First-principles data

compound  symmetry  theory  remark  result
Li4SrBr6  Cmcm  r2SCAN shifted to the HSE06 gap  -  onset of direct absorption at 1 per μm 5.97 eV; calculated onset above band gap 0.31 eV; onset of direct absorption at 10 per μm 6.48 eV; direct absorption at 589 nm 0.00 per μm; efficiency of an ideal solar cell 0.5 μm thick by direct absorption 0.0 %
KCo2RhCl8  R-3  r2SCAN+U+rVV10  -  energy above hull 79 meV/atom; density 3.22 g/cm³
ScCuGa  P-6m2  DFT (r2SCAN)  -  electrons per atom (filled shells, Ga 4p) 2.8; band centre from the Fermi level (filled shells, Ga 4p) -2.56 eV
Rb3W2Cl9  P63/mmc  r2SCAN+U+rVV10  -  distance to the next valence band of its spin 0.00 eV
LiAu3Sn4  P63mc  DFT (r2SCAN)  -  elastic constant (C11) 100 GPa; elastic constant (C12) 57.6 GPa; elastic constant (C13) 53.7 GPa; elastic constant (C33) 122 GPa; elastic constant (C44) 21.2 GPa
Mg5Ag2In2  Cmce  DFT (r2SCAN)  -  states at the Fermi level per eV per atom of its element (Ag 4d) 0.026; states at the Fermi level per eV per atom of its element (In 5s) 0.085; states at the Fermi level per eV per atom of its element (In 5p) 0.66
ZrPd4Pt3  Immm  DFT (r2SCAN)  -  interband ε2 (3 eV) 16; interband ε2 (5 eV) 7.7
Y3Mg3IrCu2  P-62m  DFT (r2SCAN)  -  mean Bader charge (Y) 1.53 e; mean Bader charge (Mg) 1.36 e; mean Bader charge (Ir) -3.96 e; mean Bader charge (Cu) -2.36 e
C16H10AgClN2O4  Pc  r2SCAN+rVV10  -  formation energy 0.00 eV/atom
La6SnSb  P4/mmm  DFT (r2SCAN)  -  calculated band gap with spin-orbit coupling 0.00 eV
ErOBr  P4/nmm  hybrid DFT (HSE06)  4f levels left out  calculated band gap 5.58 eV
BaY2Mo4O16  C2/c  DFT (r2SCAN)  -  formation energy -2.74 eV/atom